With ωB97X-D3(BJ), we obtain for the entrance-channel complex of the gas-phase Al(CH3)2Cl + SiH(CH3)3 → AlH(CH3)2 + SiCl(CH3)3 exchange reaction (2S+1 = 1) a Si-Cl distance (bond that the reaction forms) of 3.62 Å and a Si-Cl Mayer bond order (bond that the reaction forms) of 0.03.

Calculations on the exchange reaction SiBr4(g) + SiCl4(g) → SiBr3Cl(g) + SiBrCl3(g) with ωB97X-D3(BJ) yield a Si-Cl distance (new bond in the first product) of 2.02 Å, a Si-Cl Mayer bond order (new bond in the first product) of 1.26, a Hirshfeld charge on the Si in the first product of 0.28 e, a Si-Br distance (new bond in the second product) of 2.18 Å, a Si-Br Mayer bond order (new bond in the second product) of 1.25 and a Hirshfeld charge on the Si in the second product of 0.32 e.